Calculated properties

formula  case  theory  remark  energy barrier for permeation from the gas phase to the highest saddle point on the most favourable path through the glass [eV]  overall diffusion barrier along the optimal minimum-energy path (MEP) through the glass, referenced to the lowest-energy site [eV]
porous methylated silica glass (SiCOH) containing two CH3 groups per three Si (modeled by Si27C18O45H54)  one triplet O2 molecule, at one cell's bottleneck, centred 3 Å from the nearest atom of the undisturbed glass, closest contact O to H 2.84 Å  rev-vdW-DF2 on r2SCAN+rVV10 geometries  not checked against measurements; the glass is a bond-switching model; the search can miss sites where the gas takes an electron or reacts; a lower path may be missing; the top is approximate, as no saddle converged  -0.12  0.04